[r2SCAN meta-GGA] NaCuPd2O4 (space group P42/mmc): crystal density = 6.95 g cm⁻³, decomposition energy (negative if stable) = -18 meV atom⁻¹, E_coh = 4.00 eV/atom, DOS at EF = 0.12 per eV per atom
[r2SCAN meta-GGA] Sr2BaCl6 (space group P-3m1, No. 164): crystal density = 3.23 g cm⁻³, decomposition energy (negative if stable) = 6 meV atom⁻¹, E_coh = 4.37 eV/atom
[r2SCAN meta-GGA] YPd2B2C (yttrium palladium borocarbide) (space group I4/mmm, No. 139): crystal density = 7.33 g cm⁻³, E_coh = 5.94 eV/atom, DOS at EF = 0.47 per eV per atom
[r2SCAN meta-GGA] Na2CoTiO4 (space group P2/c): crystal density = 4.28 g cm⁻³, decomposition energy (negative if stable) = 21 meV atom⁻¹, E_coh = 5.14 eV/atom